Calculated properties

DFT (r2SCAN) predicts that ruthenium incorporated on the platinum sublattice in A15 Nb3Pt (12.5% Ru-doped) has a lattice constant a of 5.168 Å, a mean distance from the doped site to its 12 nearest neighbours of 2.866 Å and a change in volume per atom of -0.168 %.
DFT (PBEsol) predicts that selenium incorporated on the oxygen sublattice (site 3 of 4) in Ge2 O12 Y5 in C2/m (sublattice concentration 1/24) has a lattice constant a of 12.33 Å, a lattice constant b of 5.732 Å, a lattice constant c of 7.231 Å and a change in volume per atom of 2.723 %.
DFT (r2SCAN) gives Mg1 Ni1 Sn2 in Cmmm a lattice constant a of 4.600 Å, a lattice constant b of 11.93 Å, a lattice constant c of 3.078 Å, a density of 6.297 g/cm³, a mean distance to the nearest neighbour of 2.626 Å and a shortest distance between two atoms of 2.579 Å.
DFT (r2SCAN) predicts that Sr2TeH2 in I4/mmm has a lattice constant a of 4.170 Å, a lattice constant c of 13.02 Å, a density of 4.470 g/cm³, a mean distance to the nearest neighbour of 2.691 Å and a shortest distance between two atoms of 2.487 Å.
DFT (r2SCAN) predicts that In substituting for Cd (site 2 of 4) in CdZnSSe in R3m (1 in 12) has a lattice constant a of 4.055 Å, a lattice constant c of 81.42 Å, a mean distance from the doped site to its 4 nearest neighbours of 2.573 Å and a change in volume per atom of 0.727 %.
DFT (r2SCAN) gives O1 Y4 in Pm-3m a lattice constant a of 4.966 Å.
DFT (r2SCAN) predicts that Cr1 Hf4 N5 in R-3m has a lattice constant a of 3.168 Å and a lattice constant c of 38.10 Å.
DFT (r2SCAN) predicts that cobalt incorporated on the vanadium sublattice (site 1 of 3) in V5S8 (pentavanadium octasulfide) in C2/m (sublattice concentration 1/10) has a lattice constant a of 11.17 Å, a lattice constant b of 6.732 Å, a lattice constant c of 7.957 Å, a mean distance from the doped site to its 6 nearest neighbours of 2.395 Å and a change in volume per atom of -0.935 %.
DFT (PBEsol) gives iron incorporated on the manganese sublattice (8-fold site) in Mn3 Ti2 W1 in P4/mmm (8.33% Fe-doped) a lattice constant a of 2.945 Å, a lattice constant c of 8.840 Å, a mean distance from the doped site to its 8 nearest neighbours of 2.534 Å and a change in volume per atom of -0.274 %.
DFT (r2SCAN) predicts that indium incorporated on the aluminum sublattice in Al1 Ca2 Rh3 in R-3m (sublattice concentration 1/4) has a lattice constant a of 5.558 Å, a lattice constant c of 12.18 Å, a mean distance from the doped site to its 6 nearest neighbours of 2.678 Å and a change in volume per atom of 2.000 %.
r2SCAN+D3(BJ) predicts that yttrium incorporated on the tin sublattice in 2H-stannic sulfide (sublattice concentration 1/9) has a lattice constant a of 3.709 Å, a lattice constant c of 5.754 Å, a mean distance from the doped site to its 6 nearest neighbours of 2.713 Å and a change in volume per atom of -0.689 %.
DFT (r2SCAN) gives WMoRu5Ir in Amm2 a lattice constant a of 4.338 Å, a lattice constant b of 5.476 Å, a lattice constant c of 9.473 Å, a density of 14.42 g/cm³, a mean distance to the nearest neighbour of 2.677 Å and a mean distance from Ir to its 12 nearest neighbours of 2.714 Å.
DFT (r2SCAN) predicts that BaPd2Cu3 in P6/mmm has a lattice constant a of 5.411 Å and a lattice constant c of 4.177 Å.
DFT (r2SCAN) predicts that Cl substituting for S (next to 1 Mo and 2 W) in a sheet of WMoS2Te2 (1 in 12) has a lattice constant a of 3.382 Å, a lattice constant b of 5.859 Å, a height between the outermost atoms of 3.446 Å, a mean distance from the doped site to its 3 nearest neighbours of 2.549 Å and a change in area per atom of 0.934 %.
DFT (r2SCAN) predicts that Rh3 Si1 Y2 in P63/mmc has a lattice constant a of 5.536 Å, a lattice constant c of 7.780 Å, a density of 8.277 g/cm³, a mean distance to the nearest neighbour of 2.640 Å and a shortest distance between two atoms of 2.513 Å.
DFT (r2SCAN) gives As2 Cd1 Ga1 Pd10 in Pmmm a lattice constant a of 3.981 Å, a lattice constant b of 6.984 Å and a lattice constant c of 7.971 Å.